Calculated properties

Formula, Symmetry, Case, Theory, Surface formation energy [J m-2]
Lu4Mg3O9, R32, (10-17) surface, r2SCAN, 1.19
(331) Mg3ZnTe4 surface, No. 215, -, r2SCAN, 0.45
NaCdAlF6, Pnma, (111) surface, r2SCAN, 0.61
(001) calcium tungstate surface, No. 88, -, r2SCAN, 0.58
(21-31) La3YO6 surface, No. 148, -, r2SCAN, 1.04
GaPO4, C2221, (011) surface, r2SCAN, 0.92
(101) CuGeAs2 surface, No. 122, -, r2SCAN, 0.73
LiCu3, I4/mmm, (112) surface, r2SCAN, 1.22
(116) chalcopyrite magnesium silicon arsenide surface, -, -, r2SCAN+rVV10, 0.97
(116) Ba2Zn3As2O2 surface, No. 139, -, r2SCAN, 0.72
(112) Co6InGe surface, No. 123, -, r2SCAN, 1.53
Cu13Ag7, P1, (01-4) surface, r2SCAN, 1.22